Computed values

Within LAK, CsCl-type PdMg (space group Pm-3m) is found to have an average DOS within approximately ±0.4 eV of the Fermi level of 0.377 states/eV per atom.
Within vdW-DF2, Mg4LaZn8 (space group C2/m) is found to have an average DOS within approximately ±0.4 eV of the Fermi level of 0.333 states/eV per atom.
Within PBEsol, Ge_P⁰ in tetragonal GeP (32-atom cell) is found to have an average DOS within approximately ±0.4 eV of the Fermi level of 0.262 states/eV per atom.
Fe3Mg2P (space group R-3m) was studied in LDA (remark: not the ground state), where its average DOS within approximately ±0.4 eV of the Fermi level equals 0.848 states/eV per atom, its spin polarisation near the Fermi level equals -39.53 % and its maximum atom-resolved spin moment equals 1.713 μ_B.
Within HSE06, Te_In⁰ (next to 6 Te) in HgIn2Te2 (space group P-1) (30-atom cell) is found to have an average DOS within approximately ±0.4 eV of the Fermi level of 0.317 states/eV per atom.
A neutral He interstitial in Y3NiZn2Al3 (space group P-62m) (27-atom cell) was studied in r2SCAN+rVV10, where its average DOS within approximately ±0.4 eV of the Fermi level equals 0.539 states/eV per atom.
Within r2SCAN, Pd_Cu (site 3 of 5) in InCu10La (space group Pmmm) (1 in 20) is found to have an average DOS within approximately ±0.4 eV of the Fermi level of 0.389 states/eV per atom.
V_In⁰ (next to 12 Cu, 3 In and 1 Mg) in In3Cu8Mg (space group P3m1) (36-atom cell) was studied in r2SCAN+SOC, where its average DOS within approximately ±0.4 eV of the Fermi level equals 0.311 states/eV per atom.
Within r2SCAN+D3(BJ)-ATM, a neutral Ga vacancy (4-fold site) in Sr2MgAg4Ga3 (space group P-4m2) (30-atom cell) is found to have an average DOS within approximately ±0.4 eV of the Fermi level of 0.474 states/eV per atom.
IrPt2Ni9 (space group P4/mmm) was studied in r2SCAN, where its average DOS within approximately ±0.4 eV of the Fermi level equals 1.131 states/eV per atom, its spin polarisation near the Fermi level equals -64.03 % and its maximum atom-resolved spin moment equals 0.923 μ_B.
Within HSE12s, Sc5SiSe3S (space group Cm) is found to have an average DOS within approximately ±0.4 eV of the Fermi level of 0.369 states/eV per atom and an energy of mixing ΔE_mix (reference states: Sc5SiSe4 and Sc5SiS4, both in space group I4/m) of 7.206 meV/atom.
A neutral Pt interstitial in ZrPt5Zn4 (space group P4/mmm) (40-atom cell) was studied in PBEsol, where its average DOS within approximately ±0.4 eV of the Fermi level equals 0.353 states/eV per atom.